Computed values

With DFT (r2SCAN), we obtain for SrAl2C2 (No. 164) a shortest Al–C bond length of 2.09 Å and a shortest Sr–C bond length of 2.84 Å.